First-principles data

Within transition-state theory on HSE06-D3(BJ)//r2SCAN+rVV10, N,N-dimethylaniline adsorbed on a-HfO2 with a surface OH coverage of 6.7 per nm² (1.19 nm² periodic slab, gas held at 10 Pa) (remark: not checked against measurements; one patch of a glass that a learned potential made) is found to have a log10 of the equilibrium fractional coverage by the intact molecule at 250 °C, ignoring reactions of -2.7.

Within transition-state theory on r2SCAN+rVV10, WF6 adsorbed on bare Ru(0001) (1.01 nm² cell, gas at 10 Pa) is found to have a log10 of the equilibrium fractional coverage by the intact molecule at 250 °C, ignoring reactions of -1.3.